First-principles data

[DFT (PBEsol)] ZnPtMg2 (P4/mmm), on the lattice of Li2PtZn: average distance from each atom to its closest neighbor = 2.589 angstrom, average Mg-site bond length (10 nearest neighbors) = 2.611 angstrom
[MACE-MPA-0 (machine-learned potential)] SnCs4TeS3 (Cc): ΔHf = -0.95 eV/atom